First-principles data

Task: estimate the DFT-PBEsol result for the band of the Si-O stretch of OH bonded to Si (mixed with the bend of OH bonded to Si; motion of the slab's own bonds; 5 modes per cell) at the reacting site before the step O-H* + Hf(MeCp)2Me(OMe) → O-Hf(MeCp)2(OMe)* + CH4 on α-cristobalite SiO2(101) with 4.9 single silanols per nm² (1.6 nm² cell) (remark: not checked against measurements).
Answer: infrared intensity (per cell, field normal to the surface) 300 km/mol